Calculated properties

compound, symmetry, case, method, remark, result, experimental value
TiHfSSe₃, P3m1, at a pressure of 1.5 GPa, rVV10, -, wavenumber of the lowest-lying optical phonon at the Brillouin zone centre (negative if imaginary) 30.80 cm^-1, -
CaLu₂SbN, P4/mmm, -, SG4, -, ΔEf -1.01 eV per atom, -
Mn₂Fe₂Ni, I4mm, uniaxial [001] strain of -0.5%, SevenNet-0 (machine-learned potential), without LO-TO splitting, highest optical phonon frequency at Γ 412 cm^-1, -
TiRh₇, Fm3̄m, (001)-plane biaxial strain: +1%, HSEsol, -, volume 13.4 A^3/atom, -
BaTiS₃, P4mm, -, HISS, -, calculated minimum direct energy gap 1.632 eV, "BaTiS3 (hexagonal, P63cm): band gap 0.3 eV (approximate value)"
In₂Al₃As₅, I4̄m2, -, DFT (r2SCAN), -, wavenumber of the lowest-lying optical phonon at the Brillouin zone centre (negative if imaginary) 48.47 cm^-1; mean electronic dielectric constant ε∞ 9.568; static refractive index n(0) averaged over directions 3.093, -
BeHgMnTe₃, Imm2, -, MACE-MPA-0 (machine-learned potential), not the ground state, compression modulus 42 GPa, -
Mg₂Y₃Ag, P4/mmm, -, PET-OMat-S (machine-learned potential), -, wavenumber of the lowest-lying optical phonon at the Brillouin zone centre (negative if imaginary) 69.03 cm^-1, -
IrPt₃, I4/mmm, -, DFT (PBEsol), -, volume 14.8 A^3/atom, -
ZrIr₂Ga, I4/mmm, -, DFT (r2SCAN), -, ΔEf -0.83 eV per atom, -
Be₂C₃, Pnnm, uniaxial [010] strain of +3.6%, DFT (LDA), -, wavenumber of the lowest-lying optical phonon at the Brillouin zone centre (negative if imaginary) 251.8 cm^-1; mean electronic dielectric constant ε∞ 7.537; static refractive index n(0) averaged over directions 2.745, -
zircon-type LuPO₄, -, -, hybrid DFT (HSE06), -, calculated minimum direct energy gap 8.033 eV, band gap 8.27 eV (approximate)
CdZn₆S₇, R3m, -, DFT (r2SCAN), without LO-TO splitting, highest optical phonon frequency at Γ 348 cm^-1, -
Mg₂ZnAsClI₂, Pm, -, DFT (r2SCAN), -, mean electronic dielectric constant ε∞ 4.134; static refractive index n(0) averaged over directions 2.033, -
L12 ZrRh₃, Pm3̄m, (111)-plane biaxial strain: +3.6%, DFT (r2SCAN), -, unit cell dimension a 3.997 Å; crystal density 10.42 g/cm3; mean nearest-neighbor separation 2.773 Å; distance from zirconium to the closest atom in its first coordination shell 2.773 Å; longest Zr–neighbour distance in the first coordination sphere 2.878 Å; strain component in the direction normal to (111) -2.121 %, "unstrained ZrRh3 (Cu3Au type, Pm-3m): a = 3.926 Å"
In3GaAs4, P-4m2, -0.75% biaxial strain in the (110) plane, DFT (PBEsol), without LO-TO splitting, highest optical phonon frequency at Γ 242 cm^-1, -